Computed values

Calculations on 10H-ZnS in P63mc (+0.8% biaxial strain in the (0001) plane) with HSE06@PBE yield a theoretical band-gap energy of 3.23 eV. Experiment gives unstrained ZnS (phase not stated) a band gap of 3.54 eV (298 K). With DFT (PBEsol), we obtain for a nanosheet of FeGaO₂I₂ an average distance from each atom to its closest neighbor of 2.199 angstrom, a z_max − z_min of the atomic positions of 5.763 angstrom, a cell length a of 3.599 angstrom, a cell length b of 3.725 angstrom and an average distance from the I site to its 2 nearest neighbors of 2.711 angstrom. Calculations on Ru₃Co₃Al₂ in P6̄m2 with DFT (PBEsol) yield a volume of 12.4 Å³/atom. Calculations on Li₆CoSb₂ in P6̄2m with DFT (PBEsol) yield a mass density of 3.654 g/cc, an average distance from each atom to its closest neighbor of 2.726 angstrom, a cell length a of 7.787 angstrom, a unit cell dimension c of 2.978 angstrom and an average distance from the Sb site to its 11 nearest neighbors of 2.905 angstrom.